First-principles data

fluorinated monoclinic HfO2(-111), with 18.3 F per nm², after 4.6 exchanges per nm² of O for 2 F, one impact of a neutral 50 eV Ar atom, incident along the normal, aimed at a point 0.1 Å from the highest Hf atom, on a line that passes 1.35 Å from F 1.2 Å above the top and 1.67 Å from F 1.0 Å above the top, slab at 0 K, at the moment of the greatest force on the projectile by r2SCAN (remark: not checked against measurements; one trajectory, not a mean) → potential energy (relative to the slab at rest and the projectile far away) 34.00 eV
Br-passivated 2×1 Si(100) surface with each dimer atom capped by a single Br, one impact of a neutral 25 eV He atom, normal incidence, aim point 0.1 Å from the highest-lying Si, line–atom distances 0.77 Å (Br, 2.1 Å above top) and 0.10 Å (Si, at top), 0 K slab, at the peak of the force on the projectile by r2SCAN (remark: not checked against measurements; one trajectory, not a mean) → potential energy (relative to the slab at rest and the projectile far away) 14.27 eV